Simulation summary

* GaSb, doped with 10^20.1 cm⁻³ Zn, grown at 700 °C with anion share 0.2 and 10^−1 bar of hydrogen, annealed at 400 °C: VASP (PBEsol) log10 of the holes per cm³ 20.12, acceptor level 0.0105 eV, log10 of the solubility per cm³ 20.61, supersaturation -0.341 eV
* F7K2Ta in P2_1/c: HSE06 theoretical least direct gap 7.96 eV, theoretical band gap with spin-orbit coupling 7.89 eV